Within r2SCAN+rVV10, SrAl2Te4 in I422, #97 is found to have a NLO coefficient d_powder of 0.00 pm/V and a maximum SHG coefficient d for parallel pump and harmonic polarizations of 0.00 pm/V.